When near-interfacial V_O defect with one N atom added, a-Al2O3 on a-In3GaZn2O8 (depth in a-Al2O3 = 5.2 Å, relative to interface 1) is calculated with r²SCAN (remark: one site in one model; not checked against measurements), the binding energy with respect to atomic N (positive = exothermic binding), q = +1 → +1 is 4.65 eV and the binding energy with respect to atomic N (positive = exothermic binding), q = 0 → 0 is 6.57 eV.